DFT results

r²SCAN+rVV10 predicts that P21/m TaSe3(10-1) on F-43m CdSe(110), fit 2 (remark: this method failed a lab check: work of separation) has a separation work of 0.202 J/m².
r²SCAN+rVV10 predicts that the CaO(100)/BaSnO3(100) interface has a separation work of 1.21 J/m², a shortest interatomic distance across the interface of 2.16 Å and a potential step due to the interface dipole of -1.40 eV.
r²SCAN+rVV10 predicts that P6222 NbGe2(0001) on Fddd RuGa2(010) (remark: this method failed a lab check: work of separation) has a separation work of 3.48 J/m².
r²SCAN+rVV10 with HSE06 band edges gives the tetragonal GeO2(100)/AgScO2(01-12) heterointerface a valence-band offset (GeO2 minus AgScO2) of -1.55 eV and a conduction-band offset (GeO2 minus AgScO2) of -1.32 eV.
r²SCAN+rVV10 with HSE06 band edges gives the hexagonal BN(0001)/Si(111) heterointerface a valence-band offset (BN minus Si) of -1.73 eV and a conduction-band offset (BN minus Si) of 2.67 eV.
r²SCAN+rVV10 gives the BaSrTi2O6(100) [perovskite (110)]/MgAl2O4(110) interface a separation work of 2.75 J/m², a shortest interatomic distance across the interface of 1.82 Å and a potential step due to the interface dipole of -0.448 eV.
r²SCAN+rVV10 with HSE06 band edges gives Fm-3m TbN(100) on Pmc21 AlInN2(100) [wurtzite (11-20)] (remark: 4f levels left out) a valence-band offset (TbN minus AlInN2) of 0.974 eV and a conduction-band offset (TbN minus AlInN2) of -0.812 eV.
r²SCAN+rVV10 gives the RuO2(100)/Mg2NF(001) interface (remark: this method failed a lab check: work of separation) a separation work of 0.899 J/m².
a dielectric-dependent hybrid with spin–orbit coupling predicts that the interface of KTaO3 with KSb0.25Nb0.75O3 grown on KSb0.25Nb0.75O3(001) (remark: this method failed a lab check: barrier for electrons) has a conduction-band offset (KSb0.25Nb0.75O3 minus KTaO3) of -0.576 eV.
r²SCAN+rVV10 predicts that the YPd3(110)/Ba3Nb2O8(01-12) interface, fit 2 (remark: this method failed a lab check: work of separation) has a separation work of 1.39 J/m².
r²SCAN+rVV10 with HSE06 band edges predicts that Nb3Ge(100) on a TeO2(100) substrate (remark: this method failed a lab check: a barrier's change between two metals on one substrate) has an Ec − EF at the interface of 1.11 eV and an EF − Ev at the interface of 3.02 eV.
r²SCAN+rVV10 with HSE06 band edges gives Pd(111) on Li2O(111) (antifluorite structure) an Ec − EF at the interface of 5.05 eV.
r²SCAN+rVV10 with HSE06 band edges predicts that the RbLaO2(0001)/K3Bi(10-10) heterointerface has a valence-band offset (RbLaO2 minus K3Bi) of -1.38 eV and a conduction-band offset (RbLaO2 minus K3Bi) of 3.20 eV.
r²SCAN+rVV10 gives P42/mnm IrO2(101) on P42/n Ag4SiO4(110) (remark: this method failed a lab check: work of separation) a separation work of 1.32 J/m².
r²SCAN+rVV10 predicts that the δ-NbN(100)/As2Te3(001) interface (remark: this method failed a lab check: work of separation) has a separation work of 1.27 J/m².
r²SCAN+rVV10 with HSE06 band edges gives the AlP(110)/Cu2GeSe3(010) heterointerface a valence-band offset (AlP minus Cu2GeSe3) of -1.32 eV and a conduction-band offset (AlP minus Cu2GeSe3) of 0.466 eV.